1. Pb3Si4 (R-3m): r²SCAN V/N 28.3 Å³ per atom
2. CsCl-type CsI (Pm-3m), at 2 GPa: LDA G_Hill 14.14 GPa, VRH Young's modulus 36.07 GPa, elastic stiffness coefficient c11 40.24 GPa, elastic stiffness coefficient c12 20.06 GPa, elastic stiffness coefficient c44 17.73 GPa [experiment: CsI (CsCl type, Pm-3m) at ambient pressure: C11 24.62 GPa (single crystal, 286 K, adiabatic), C12 6.61 GPa (single crystal, 298 K), C44 6.29 GPa (single crystal, 298 K); CsI (Pm-3m) at ambient pressure: shear modulus 7.2 GPa, Young's modulus 18 GPa]
3. LaAg3Zn (Cm, monoclinic): PBEsol V/N 20.4 Å³ per atom
4. Ga2AlPBi2 (Imm2, orthorhombic): OFR2 density of states within about 0.2 eV of the Fermi energy 0.041 states/eV per atom
5. LiZn2AlO4 (I-42m, tetragonal): r²SCAN lowest Γ-point phonon frequency excluding acoustic modes (imaginary reported as negative) 159.6 cm-1, mean high-frequency relative permittivity 3.302, directionally averaged long-wavelength refractive index 1.817, ne − no -0.001
6. titanium orthosilicate (I-4m2, tetragonal): r²SCAN V/N 10.0 Å³ per atom
7. GaB2NAs2 (P3m1, trigonal): AM05 (remark: doubtful: the gap is so narrow that the bands may be crossed or inverted) theoretical Eg^dir 0.060 eV
8. Mo4PdSi5 (P4/mmm, tetragonal): r²SCAN formation energy per atom -0.12 eV/atom
9. SrMg3SnN4 (Cm, monoclinic), +2.25% biaxial strain in the (001) plane: r2SCAN+rVV10 V/N 14.3 Å³ per atom
10. Rb2SF4Cl2 (I4/m, tetragonal): PBEsol (remark: doubtful) electron effective mass m* 1.82 m_0
11. ordered SnS0.75Se0.75Te0.5 (P3m1, trigonal): HISS density of states within about 0.4 eV of the Fermi energy 0.144 states/eV per atom
12. erbium oxide fluoride (P4/nmm, tetragonal): r²SCAN V/N 11.4 Å³ per atom